First-principles data

HSE06@PBE predicts that the (100) face of I2 Sr1 [Pnma, #62] (6.3 Å slab) has an EA of 2.13 eV. DFT (PBEsol) predicts that the (010) face of Ge2 Pd1 Pt1 [Pmc2_1, #26] (6.1 Å slab) has a mean nearest-neighbor separation of 2.447 Å, a geometric slab thickness excluding atomic radii of 4.720 Å and a min. internuclear distance of 2.408 Å. PET-MAD-S 1.6 (machine-learned potential) gives Sr substituting for Na in NaMo3Se3 [P63/m] (1 in 4) a substitutional energy of -1.76 eV. DFT (PBE) gives Sn substituting for Ga in InGaAl2O6 [R3] (1 in 4) a substitutional energy of 2.36 eV. DFT (PBE) predicts that Ga4 N1 P3 [P3m1, #156] has a ρ_calc of 4.319 g/cm^3, a mean nearest-neighbor separation of 2.226 Å, a lattice parameter a of 3.737 Å, a c-axis lattice parameter of 12.27 Å, an average distance between N and its 4 nearest neighbours of 2.159 Å and an average distance between P and its 4 nearest neighbours of 2.341 Å. DFT (PBE) predicts that a tin atom occupying a silicon lattice site (6-fold site) in Ge1 N8 Si5 [R-3m, #166] (substitution level 1/10) has a lattice parameter a of 5.664 Å, a c-axis lattice parameter of 13.86 Å, a mean dopant–neighbour distance over the 6 closest atoms of 2.081 Å and an atomic volume change ΔΩ/Ω0 of 4.710 %. DFT-LDA predicts that a lead atom occupying an arsenic lattice site in As1 Cu1 P1 Y1 [P4/nmm, #129] (doped with 12.5% lead) (remark: doubtful) has a N(E) within ~0.4 eV of EF of 0.240 states/eV per atom. DFT-LDA predicts that a 2D sheet of Hf2 S6 Ti1 [C2/m, #12] (2L) has an EA of 5.88 eV. DFT (PBEsol) predicts that a neutral vacant cadmium site in Cd1 Na2 Pb1 [F-43m, #216] (32-atom host supercell) has a N(E) within ~0.4 eV of EF of 0.248 states/eV per atom. DFT (PBEsol) predicts that As1 Ga6 Sb5 [Pm, #6] has a lattice parameter a of 7.391 Å, a b of 4.279 Å and a c-axis lattice parameter of 10.45 Å. rev-vdW-DF2 gives the (110) face of zinc-blende TaC (5.1 Å slab) a N(E) within ~0.2 eV of EF of 0.261 states/eV per atom. r2SCAN meta-GGA predicts that the (100) surface of NbPSe [Immm] (5.1 Å film) has an electron work function of 4.55 eV. r2SCAN+rVV10 predicts that the (010) face of C1 N1 Nb2 [Pmmn, #59] (8.8 Å slab) (remark: doubtful: it includes the strain energy of another functional's geometry) has a surface formation energy of 1.71 J/m². PBE+D3(BJ) predicts that a 2D sheet of As1 P2 Sb1 [P1, #1] (1 ML) (remark: doubtful) has an EA of 3.30 eV. PET-MAD-S 1.6 (machine-learned potential) gives As1 In3 P1 Sb1 [Cm, #8] (remark: without LO-TO splitting) a highest phonon wavenumber at q = 0 (without LO–TO splitting) of 303 cm-1. DFT (PBEsol) predicts that a neutral Th vacancy in ThAu [Cmcm] (under +1.5% of biaxial strain in the (001) plane, 24-atom cell) has a N(E) within ~0.4 eV of EF of 1.064 states/eV per atom.